Pd5CdAs [P4/mmm], r2SCAN structure
functional: HSE06
areal ballistic conductance for transport normal to the (001) plane: 0.496 ×10¹⁵ S/m²
areal ballistic conductance for transport normal to the (100) plane: 0.417 ×10¹⁵ S/m²
areal ballistic conductance for transport normal to the (110) plane: 0.459 ×10¹⁵ S/m²
areal ballistic conductance for transport normal to the (101) plane: 0.468 ×10¹⁵ S/m²
areal ballistic conductance for transport normal to the (111) plane: 0.476 ×10¹⁵ S/m²

free-standing (101) slab of polar orthorhombic (Pca21) Hf₀.₅Zr₀.₅O₂ with 7 cation layers, polar axis c, Hf and Zr in alternate planes, bare
functional: r2SCAN+rVV10
remark: not checked against measurements; the k-mesh can miss a band edge
Eea relative to the bulk conduction-band edge (positively polarised face): 1.17 eV
bulk-referenced electron affinity (negative polarization face): 3.08 eV